Computed values

AM05 gives Ge6Se5Te (space group C2/m) (-3% biaxial strain in the (010) plane) a calculated band gap of 0.00 eV.